Simulation summary

triclinic C$_{16}$H$_{14}$FeN$_{6}$S$_{4}$ in No. 2 was studied in r2SCAN+rVV10, where its on-site magnetic moment m_Fe equals 3.36 Bohr magnetons.

tetragonal UMnBa$_{2}$Te$_{6}$ in No. 87 was studied in r2SCAN+rVV10, where its on-site magnetic moment m_Mn equals 4.00 Bohr magnetons and its on-site magnetic moment m_U equals 1.83 Bohr magnetons.